Calculated properties

Ti3Co2 (P4/mmm, no. 123) was studied in r2SCAN meta-GGA (remark: the magnetic order is undecided), where its magnetic moment equals 0.32 μB/atom.
Within r2SCAN meta-GGA, Pd4In3GaSb4 (P-43m, no. 215) is found to have a magnetic moment of 0.00 μB/atom.
Within r2SCAN+rVV10, Pb3CdS4 (C2/m) is found to have a magnetic moment of 0.00 μB/atom.
CuBe2 (Fd-3m) was studied in r2SCAN meta-GGA, where its magnetic moment equals 0.00 μB/atom.
Within r2SCAN+rVV10, MoSi6PSe8S8 (P1, no. 1) is found to have a magnetic moment of 0.12 μB/atom.
Ti3Te2S4 (R-3m) was studied in r2SCAN+rVV10, where its magnetic moment equals 0.00 μB/atom.
OsTe2 (Pa-3, no. 205) was studied in r2SCANh, where its magnetic moment equals 0.00 μB/atom.
Within r2SCAN+rVV10, CsLa2AgSe4 (C2/m, no. 12) is found to have a magnetic moment of 0.00 μB/atom.
Within r2SCAN+rVV10, Li2Mg2Hg3Al2S9 (Cm) is found to have a magnetic moment of 0.00 μB/atom.
HfTa16B4C15 (P-3m1, no. 164) was studied in r2SCAN meta-GGA, where its magnetic moment equals 0.00 μB/atom.
Within r2SCAN+U, Bi4Fe8O19 (P2/m, no. 10) is found to have a magnetic moment of 0.00 μB/atom.
Within r2SCAN meta-GGA, LiGaS2 (I-42d, no. 122) is found to have a magnetic moment of 0.00 μB/atom.